Within r2SCAN, Ti3O4 (I4/mmm) (wavelength: 633, thickness: 10) is found to have a yellowness b* of 8, a chroma C* of 8, a share of sunlight that a flat surface absorbs of 19 %, a share of daylight that a film 10 nm thick passes of 59 % and a width of the hyperbolic range of photon energy of 0.59 eV. Within r2SCAN, BaPd2P2 (I4/mmm) (wavelength: 633, thickness: 10) is found to have a yellowness b* of 19, a chroma C* of 19, a share of sunlight that a flat surface absorbs of 47 %, a transmittance of daylight through a film 10 nm thick of 56 %, a width of the hyperbolic range of photon energy of 0.00 eV and a contrast of the reflectance between polarisations at 633 nm of 15 points.